{"compound": "trigonal MgPbSnSe3", "space_group": "P3m1", "system": "(11-20) facet, 10.3 Å thin film", "method": "HSE06", "surface energy σ [J/m2]": 0.34}
{"compound": "Fe2Ni5", "space_group": "C2/c", "system": "(001) surface, 12.7 Å film", "method": "HSE12s", "theoretical energy band gap [eV]": 0.00}
{"compound": "orthorhombic TiNb5Co3Ni3", "space_group": "Imm2", "method": "BEEF-vdW", "density of states N(E) averaged over approximately E_F ± 0.4 eV [states/eV per atom]": 1.046}
{"compound": "hexagonal Na3Sr3AsSb2", "space_group": "P-62m", "method": "WC", "directionally averaged hole effective mass (harmonic mean) [m_e]": 0.218}
{"compound": "rhombohedral ZrTi6Ge4", "space_group": "R-3m", "system": "(0001) facet, 21.1 Å thin film", "method": "r2SCAN+SOC", "remark": "doubtful: it includes the strain energy of another functional's geometry", "surface energy σ [J/m2]": 1.83}
{"compound": "tetragonal NbMnPt14", "space_group": "P4/mmm", "system": "Al at the Pt position (Al_Pt) (site 1 of 5), substitution level 1/28", "method": "PBEsol", "remark": "doubtful", "net μ_spin per cell [Bohr magnetons]": 8.497}
{"compound": "monoclinic InGaSSe", "space_group": "C2/m", "system": "Pb at the Ga position (Pb_Ga), substitution level 1/6", "method": "HLE16", "remark": "doubtful", "theoretical maximum bandgap in the neighbourhood of the Fermi energy [eV]": 0.820}
{"compound": "trigonal Hf2TaS4Se2", "space_group": "P-3m1", "method": "rVV10", "stiffness matrix element C33 [GPa]": 46.87, "stiffness matrix element C44 [GPa]": 11.50, "Voigt-Reuss-Hill Poisson ratio ν_VRH": 0.236}
{"compound": "IrCo", "space_group": "R-3m", "system": "(10-11) surface, 4.5 Å film", "method": "HSE12", "remark": "doubtful: the cells may be in different spin or electronic states, so their differences needn't come from the stated change", "work function [eV]": 4.95}
{"compound": "orthorhombic CsRbTe3", "space_group": "Cmc21", "system": "(110) facet, 6.8 Å thin film", "method": "AM05", "theoretical energy band gap [eV]": 1.18}
{"compound": "Ca4Au5Si3", "space_group": "Cm", "system": "Sn substituting for Si (site 3 of 3), 1 in 9", "method": "PBEsol", "density of states N(E) averaged over approximately E_F ± 0.4 eV [states/eV per atom]": 0.341}
{"compound": "tetragonal ScPt2Zn", "space_group": "I4/mmm", "system": "neutral Pt on the Sc site (Pt_Sc), 32 atoms/cell", "method": "r2SCAN", "density of states N(E) averaged over approximately E_F ± 0.4 eV [states/eV per atom]": 0.274}